Computed values

At the harmonic transition-state theory on optB88-vdW//rev-vdW-DF2 level, the reaction SiFCH3* → SiCH3* + F* on Ni/Si-terminated NiSi(111) (remark: the same calculation in rev-vdW-DF2 missed its lab check on barriers) shows a log10 of the forward rate constant in s⁻¹ (200 °C) of 6.9, a log10 of the forward rate constant in s⁻¹ (300 °C) of 7.9, a log10 of the forward rate constant in s⁻¹ (400 °C) of 8.6 and a log10 of the backward rate constant in s⁻¹ (300 °C, per site at unit coverages) of 1.5.
According to r2SCAN, an O2 molecule at an interstitial site in amorphous InGaZnO with an In:Ga:Zn ratio of 1:3:2 (charge -2, as a peroxide ion, with O bonded to Ga at 1.97 Å, Zn at 1.99 Å, and O bonded to Ga at 1.90 Å, Ga at 2.20 Å) (remark: a learned potential made the glass) has a O-O bond length of 1.457 Å, a highest harmonic wavenumber of the defect's atoms, with the host held of 939 cm-1 and a mean Bader charge of that O of -0.71 e.
According to rev-vdW-DF2 + harmonic transition-state theory, subsurface H migration toward the (111) surface of Pt (2.1 H atoms/nm², from its most stable site up to 2.15 Å deep to that on the surface, no tunneling) has a log10 of the rate constant in s⁻¹ (200 °C) of 12.9, a log10 of the rate constant in s⁻¹ (300 °C) of 13.0 and a log10 of the rate constant in s⁻¹ (400 °C) of 13.1.
At the r2SCAN+rVV10 level, Ti-doped t-Hf0.5Zr0.5O2 (P42/nmc, 6.25% Ti on cation sites) (clamped to the polar phase's (111) plane at -3% biaxial strain, in its own lowest orientation, one quasi-random Hf15Zr15Ti2O64 cell) (remark: the tetragonal cell is distorted, and is tetragonal only on average) shows an effective coordination number of O of 3.2 and a mean bond length of O of 2.117 Å.
According to ωB97M-V//PBE0-D3(BJ), gaseous BI has a ground-state spin multiplicity of 1.
At the r2SCAN+rVV10//rev-vdW-DF2 level, the CHCO* fragmentation step giving CH* + CO* on an Ru(0001) slab (remark: not checked against measurements) shows a reaction energy (each species adsorbed separately) of -0.95 eV.
According to r2SCAN+rVV10, an unsupported w-AlN(11-20) film (P6_3mc, 3 cation layers) (bare) (remark: not checked against measurements) has a mean cation Bader charge in cation layer 1 (counted from the surface, mean of both faces) of 2.34 e and a mean cation Bader charge in cation layer 2 (counted from the surface, mean of both faces) of 2.42 e.
According to TASK, interstitial H near the Al2O3/Al0.25Ga0.75N(0001) interface (2.4 Å into the amorphous Al2O3 from interface 1, the Ga face, (0001), of Al0.25Ga0.75N against Al2O3, bonded to 1 O at charge +1, bonded to 3 Al at charge -1) (remark: one site in one model; its depth differs with its charge; the same calculation in HSE06 missed its lab check) has an effective correlation energy U (charge 0) of -3.49 eV.
According to rev-vdW-DF2, CHCHCCCHCHCC(ads) on IrAl(110) with Al/Ir termination has a shortest bond from adsorbate C to surface Ir of 1.92 Å, a shortest bond from adsorbate C to surface Al of 2.15 Å and a longest C-C bond length within the adsorbate of 1.47 Å.
According to r2SCAN+rVV10, HNMe2 adsorbed on a free monolayer of MoS2 (coverage 0.72 per nm², intact) has a deformation energy of the surface of 0.00 eV, a deformation energy of the adsorbate of 0.00 eV, an interaction energy of the deformed adsorbate and surface of -0.39 eV and a nonlocal dispersion term of the adsorption energy of -0.24 eV.
According to RPBE on rescaled r2SCAN geometries, interstitial H in cubic Ni3Al (Pm-3m) (most stable site, H next to 6 Ni, H taken from H2 gas) (remark: not checked against measurements; run without spin, though r2SCAN would give the crystal moments) has a solution energy (without zero-point energy) of -0.28 eV and a solution energy (with zero-point energy from r2SCAN) of -0.26 eV.
According to transition-state theory on rev-vdW-DF2//r2SCAN+rVV10, the reaction Ru(dmbd)(CO)3 → C9H9O3Ru* + H* (by C-H scission; Ru(dmbd)(CO)3 = tricarbonyl(2,3-dimethylbutadiene)ruthenium) on clean tungsten (110) surface (1.13 nm² cell, gas at 10 Pa) (remark: this method missed its lab check on sticking probabilities; with estimated vibrations) has a Arrhenius activation energy of the reaction from the adsorbed state (250 °C) of 0.84 eV, a log10 of the rate constant of the reaction from the adsorbed state in s⁻¹ (250 °C) of 4.9, a log10 of the reverse rate constant in s⁻¹ (250 °C) of 3.6 and a log10 of the reaction probability per collision (250 °C) of 0.0.
At the RPBE//r2SCAN+rVV10 level, the reaction O-H* + MoF6 → O-MoF5* + HF (first ligand exchange) on hydroxylated m-HfO2(-111) with 2.3 terminal and 2.3 bridging OH groups per nm² (1.31 nm² cell) (remark: not checked against measurements; includes a rearrangement after desorption; other bonds change too) shows a desorption energy of the gaseous product of -0.68 eV.
According to r2SCAN, Ni on Ti's site at the stacking fault on (001) in orthorhombic TiSi2 (Fddd) (with a shift of 1/4[110], axes b < a < c) has a Bader charge of Ni (on the site nearest the fault plane) of -0.14 e, a distance from Ni to its nearest atom (on the site nearest the fault plane) of 2.502 Å, a Bader charge of Ni (far from the fault) of -0.14 e, a distance from Ni to its nearest atom (far from the fault) of 2.486 Å and a relaxation volume (far from the fault) of -5.2 Å³.
According to HISS, N on O's site in amorphous In-Ga-Zn oxide (In:Ga:Zn = 5:1:6) (mean over sites, Fermi level at the conduction band minimum, against ½N2 and ½O2) (remark: a learned potential made the glass; not checked against measurements, and a related check on crystals missed; a single hole may be bound too weakly) has a formation energy (charge 0) of 4.78 eV.
According to RPBE//rev-vdW-DF2, the reaction SiHF3* → SiF3* + H* on Rh(211) (remark: the path may rise further; it probably has a faster way to split; only an estimate, as no saddle converged; the reactant is unbound in this method, so this means little; the top lies below the separated reactants or products) has an activation barrier from the adsorbed reactant of -0.04 eV.